formula & space group & case & theory & remark & result \\
\hline
WHfCN & P3m1 & fluorine-for-carbon substitution, on 1 of 9 sublattice sites & r2SCAN & - & a 2.980 Å; lattice constant c 5.858 Å; doped-site bond distance d$_{avg}$, averaged over the 6 nearest neighbours 2.343 Å; relative change in mean atomic volume 0.766 % \\
Al$_{5}$Ni & P2/m & - & r2SCAN & - & average DOS within approximately ±0.4 eV of the Fermi level 0.349 states/eV per atom \\
CoPtNi & Imm2 & (010) surface, 7.3 Å film & vdW-DF-cx & - & average DOS within approximately ±0.2 eV of the Fermi level 1.442 states/eV per atom; electron spin polarization in an energy window around E$_{F}$ -72.62 %; largest local spin magnetic moment μ$_{spin}$ 1.944 Bohr magnetons \\
LaB$_{6}$(110) & Pm-3m & film thickness 11.7 Å & PBE & - & average DOS within approximately ±0.2 eV of the Fermi level 0.209 states/eV per atom \\
VHfSi$_{2}$Ge$_{2}$ & F222 & - & LAK & doubtful: it includes the strain energy of another functional's geometry & alloy formation enthalpy from the F222 parent compounds VSiGe and HfSiGe 56.65 meV per atom \\
GaSe & - & neutral gallium antisite on the selenium site in a sheet, 36-atom host supercell, Ga-rich regime & PET-OMat-S+D3(BJ) (machine-learned potential) & - & formation enthalpy 1.96 eV \\
3R-ZrCl$_{2}$ & - & sheet, 3-layer-thick film & PBE+D3(BJ) & - & CBM depth below vacuum 3.12 eV \\
W4S7Se & P3m1 & neutral S-on-Se antisite, 48-atom cell, from the pure elements & PBE & doubtful: it includes the strain energy of another functional's geometry & formation enthalpy -0.69 eV \\
Ti$_{2}$N$_{2}$ClBr & R3m & neutral titanium monovacancy (site 2 of 2), 24-site supercell, all Δμ = 0 relative to the elemental phases & LDA & - & formation enthalpy 10.85 eV \\
HfNbAl6 & C2/m & Fe substituting for Al (next to 8 Al, 3 Hf and 1 Nb), 1 in 18 & r2SCAN & doubtful: it includes the strain energy of another functional's geometry & ΔE$_{sub}$ 1.10 eV \\
NiPdSi$_{2}$(010) & P2$_{1}$/m & film thickness 5.1 Å & PBEsol & - & surface energy σ 1.76 J m⁻² \\
In$_{3}$As$_{2}$Sb & P3m1 & neutral arsenic monovacancy (site 1 of 2), 24-site supercell, all Δμ = 0 relative to the elemental phases & r2SCAN & doubtful: it includes the strain energy of another functional's geometry & formation enthalpy 2.43 eV \\
W$_{6}$Ta(010) & Fmmm & film thickness 6.7 Å & PBEsol & - & vacuum work function 4.95 eV \\
In6Se5S & Cm & - & PBE+D3(BJ) & - & minimum optical phonon frequency ω$_{min}$ at the Γ point (imaginary modes negative) 38.65 cm-1 \\
Si2As2O & Cmc21 & (010) surface, 6.3 Å film & PBEsol & - & CBM depth below vacuum 4.08 eV \\
GaInN$_{2}$ & R3m & - & GFN1-xTB (tight binding) & - & mean atomic volume 14.9 Å3/atom \\